DFT results

HSE06@PBE run on MgCd3Te4 (Cm), +1.2% biaxial strain in the (010) plane finished: calculated E_g^dir = 1.771 eV
HSE06@PBE run on In3GaSe3S (P3m1, trigonal), (0001) plane strained biaxially by -1.5% finished: calculated E_g^dir = 1.460 eV
GW (G₀W₀@PBE) run on GaAl2Sb3 (P3m1, trigonal), (10-10) biaxial strain, ε_∥ = +2.4%, ε_⊥ = 0 finished: calculated E_g^dir = 0.726 eV
LDA run on ZrPtS2Se2, nanosheet, ε_biax = +1.5% in plane finished: calculated E_g^dir = 1.054 eV
PBE run on Pb2HfTiO6 (Pmm2) finished: calculated E_g^dir = 2.390 eV
GLLB-SC run on ordered Cd0.5Zn0.5S (Cm, monoclinic) finished: calculated E_g^dir = 2.891 eV
PBEsol run on SnGeTiSiO8 (Imm2, orthorhombic) finished: calculated E_g^dir = 1.952 eV
PBE run on BaCaTi2O6 (P4/mmm, tetragonal), (001) plane strained biaxially by +4.5% finished: calculated E_g^dir = 1.972 eV